DFT results

Crystal & Case & Theory & Remark & Change in work function on coating [eV] \\
\hline
clean copper (100) surface & ordered monolayer of the carboxylic acid C7H6O2 (R-COOH → RCOO* + ½ H2, R = phenyl), 5.26 × 10¹⁴ molecules/cm², 2 per cell & BEEF-vdW on rev-vdW-DF2 geometries & this kind of calculation missed its lab check; such changes were mostly too negative & -1.12 \\